Simulation summary

Formula & Space group & Functional & Result \\
\hline
Sc2W3Ge4 & P2_1/c & DFT (r2SCAN) & nearest neighbours (W–Ge) 2.54 Å; nearest neighbours (Sc–Ge) 2.73 Å \\
V6BC3 & P2_1/m & DFT (r2SCAN) & nearest neighbours (V–C) 1.99 Å; nearest neighbours (V–B) 2.17 Å \\
RaVN2 & Cmce & DFT (r2SCAN) & nearest neighbours (V–N) 1.83 Å; nearest neighbours (Ra–N) 2.86 Å \\
Ce3CmZr4O14 & R-3m & r2SCAN+U & nearest neighbours (Zr–O) 2.09 Å; nearest neighbours (Cm–O) 2.31 Å; nearest neighbours (Ce–O) 2.33 Å \\